DFT results

GeSb2SeTe3, freestanding sheet | PBE0@PBE (remark: doubtful) | electron affinity (EA) 4.74 eV
In2Ga2AlAs5 in R3m | PET-OMAD-S (machine-learned potential) | arithmetic mean of the Voigt and Reuss shear moduli 30.19 GPa | Young's modulus E in the Hill approximation 77.37 GPa | elastic stiffness coefficient c11 104.9 GPa | elastic stiffness coefficient c12 38.94 GPa | elastic stiffness coefficient c13 31.63 GPa | elastic stiffness coefficient c33 116.9 GPa
AlB2P2As in P3m1, (11-20)-oriented surface, thickness t = 5.2 Å | r2SCAN+D3(BJ) | vacuum work function 5.45 eV
Cu4Zn in I4/m | DFT-PBE | near-Fermi-level density of states (DOS, window half-width ≈ 0.4 eV) 0.294 states/eV per atom
rutile-type ZrO2 in P42/mnm | DFT-PBEsol | a 4.852 angstrom | lattice parameter c 3.240 angstrom
SnSi3 in Pmma, (100)-oriented surface, H-passivated thin film, t = 7.9 Å | DFT (r2SCAN) | calculated direct band gap 1.151 eV
Be3ZnS2Se2 in R3m, (11-20)-oriented surface, thickness t = 7.2 Å | DFT-PBEsol | mean NN distance 2.123 angstrom | distance between the top and bottom atomic planes of the slab 6.493 angstrom | shortest interatomic contact 2.014 angstrom
Y2In in P6_3/mmc, (10-10)-oriented surface, thickness t = 9.2 Å | DFT-PBE | vacuum work function 2.98 eV
Ti8AlVC3N3 in P3m1 | DFT-PBE | volumetric mass density 4.817 g/cm³ | mean NN distance 2.201 angstrom | a 3.011 angstrom | lattice parameter c 23.67 angstrom | average nearest-neighbor distance around Al (CN = 12) 2.932 angstrom | average nearest-neighbor distance around V (CN = 12) 2.923 angstrom
TiNiGe in Pnma, (010) surface, 5.6 Å film | DFT-PBE | vacuum work function 4.51 eV
IrSi2 in Fm-3m | DFT (r2SCAN) | near-Fermi-level density of states (DOS, window half-width ≈ 0.4 eV) 0.354 states/eV per atom
Bi4Sb4S6Te5Se in Pm | rev-vdW-DF2 | mean atomic volume 28.7 Å^3/atom
Hf2ZrTi2N5 in I4/mmm | PET-MAD-S 1.6 (machine-learned potential) | arithmetic mean of the Voigt and Reuss shear moduli 136.2 GPa | Young's modulus E in the Hill approximation 340.7 GPa | elastic stiffness coefficient c11 408.9 GPa | elastic stiffness coefficient c12 194.8 GPa | elastic stiffness coefficient c13 95.81 GPa | elastic stiffness coefficient c33 465.9 GPa
ZrTiSi2 in Pmn2_1, (100)-oriented surface, thickness t = 3.7 Å | DFT-PBE | vacuum work function 4.01 eV
WCu5 in P6_322 | EAM (force field) | lowest optical phonon frequency at Γ (imaginary shown as negative) -36.85 1/cm
Fe2Ni3 in C2/m | DFT (LDA) (remark: doubtful: it includes the strain energy of another functional's geometry) | formation energy from the elements -0.01 eV atom⁻¹
CrAsBr in R3m, neutral interstitial C, 24 atoms per supercell | DFT-PBEsol | total spin moment ms of the cell 17.94 μ_B
BiCuSeO in P4/nmm, (100)-oriented surface, thickness t = 4.0 Å | RPBE | electron affinity (EA) 3.31 eV
In2PAs in R3m, neutral As vacancy (site 2 of 2), relative to the pure elements, supercell of 32 atoms | DFT-PBEsol | E_form 2.28 eV
WMoSi4, (100) film, about 8 Å thick ({001} on the underlying tetragonal axes), with Al for the outermost Si | PBE+SOC | vacuum work function 3.29 eV
Zn4SnSiO8 in F-43m | r2SCAN+rVV10 | calculated largest energy gap near the Fermi level 2.008 eV | calculated energy separation between the highest filled and lowest empty states 2.008 eV
β-TaNO in P21/c, (001) surface, 10.3 Å film | DFT-PBE | mean NN distance 1.979 angstrom | distance between the top and bottom atomic planes of the slab 9.939 angstrom | shortest interatomic contact 1.920 angstrom
AlGaMgO4 in R3m | DFT-PBE | mean atomic volume 10.6 Å^3/atom
WGe2 (tungsten digermanide) in I4/mmm, (110)-oriented surface, thickness t = 14.0 Å | DFT-PBEsol | calculated Eg 0.00 eV